compound	space group	system	functional	remark	quadrupole coupling eQVzz/h of ⁶⁷Zn [MHz]	net spin on the atom (in its Voronoi cell) [electrons]
wurtzite ZnO	P63mc	vacancy of O, charge +1, spin 1/2, about C3v symmetry, nucleus: Zn with 4 O at 1.96 to 2.01 Å, 5.26 Å from the atom with the most spin, mean of 3 alike	PBEsol on HSE06 geometries	this charge is never the stable one	7.97	0.004